Within HSE06-D3(BJ)//r2SCAN+rVV10, the reaction Hf* + 4 F* + 3 H2O(g) → Hf vacancy + HfF(OH)3(g) + 3 HF(g) at a top Hf atom (originally bonded to 6 F; already out on the surface, 6.3 Å from its lattice site) on fluorinated monoclinic HfO2(-111), with 18.3 F per nm² (in a rebuilt form of the surface, 1.31 nm² cell) (remark: r2SCAN+rVV10 missed its lab check on which materials etch; the surface has many rebuilt forms, and lower ones may exist; the surface is metastable, as it has a lower form) is found to have an energy of the overall reaction per atom removed of 3.97 eV.
The reaction Ga* + 3 F* + 3 C2H6(g) → Ga(C2H5)3(g) + 3 HF(g) at the added Ga atom (originally bonded to 6 F) on GaF3(01-12) with a single GaF3 unit added (surface unit cell of 2.01 nm²) was studied in rev-vdW-DF2//r2SCAN+rVV10 (remark: r2SCAN+rVV10 missed its lab check on which materials etch), where its energy of the overall reaction per atom removed equals 5.14 eV.
The reaction La* + 3 Cl* + SMe2(g) → La vacancy + LaCl3(SMe2)(g) at a top La atom (originally bonded to 8 Cl) on LaCl3(10-10) surface (surface unit cell of 1.96 nm²) was studied in rev-vdW-DF2//r2SCAN+rVV10 (remark: not checked against measurements), where its energy of the overall reaction per atom removed equals 3.46 eV.
Within rev-vdW-DF2//r2SCAN+rVV10, the reaction Al* + 3 F* + Sn(acac)2(g) → Al vacancy + AlF2(acac)(g) + SnF(acac)(g) at a top Al atom (originally bonded to 6 F) on α-AlF3(01-12), six-coordinated site (surface unit cell of 1.92 nm²) (remark: r2SCAN+rVV10 missed its lab check on which materials etch) is found to have an energy of the overall reaction per atom removed of 3.51 eV.
Within HSE06-D3(BJ)//r2SCAN+rVV10, the reaction Sc* + 3 F* + 2 PEt3(g) → Sc vacancy + ScF3(PEt3)2(g) at a top Sc atom (originally bonded to 5 F) on five-coordinate site of ScF3(100) (surface unit cell of 1.62 nm²) (remark: not checked against measurements; includes a rearrangement of the surface; the vacancy's form may be peculiar to r2SCAN+rVV10) is found to have an energy of the overall reaction per atom removed of 3.41 eV.
The etch reaction NiF2(s) + 2 HCOOH(g) → Ni(HCOO)2(g) + 2 HF(g) of NiF2(s) (P42/mnm) was studied in HSE06-D3(BJ)//r2SCAN+rVV10 (remark: only r2SCAN+rVV10 has a lab check's verdict; another spin state is close in energy), where its energy of the overall reaction per atom removed equals 2.48 eV.